Simulation summary

| Compound | Symmetry | Method | Result |
|---|---|---|---|
| Sc2HfRh | P4/mmm | r2SCAN | V_zz at the Sc nucleus -0.60 ×10²¹ V/m²; electric field gradient asymmetry η at the scandium nucleus 0.00; magnitude of C_Q(Sc) 3.17 MHz; highest nuclear quadrupole resonance frequency of scandium 0.679 MHz; V_zz at the Hf nucleus 13.3 ×10²¹ V/m²; electric field gradient asymmetry η at the hafnium nucleus 0.00 |
| Pd2PtAl | No. 140 | r2SCAN | V_zz at the Pt nucleus -12.0 ×10²¹ V/m²; electric field gradient asymmetry η at the platinum nucleus 0.00 |
| Sr2Ag3Au2 | No. 12 | r2SCAN | V_zz at the Au nucleus 22.6 ×10²¹ V/m²; electric field gradient asymmetry η at the gold nucleus 0.39 |
| Cu2Au3Zn3 | No. 189 | r2SCAN | V_zz at the Au nucleus 18.7 ×10²¹ V/m²; electric field gradient asymmetry η at the gold nucleus 0.58 |